Computed values

## GaOCl [P21/m]
DD-PBE0 results
calculated smallest direct gap: 5.276 eV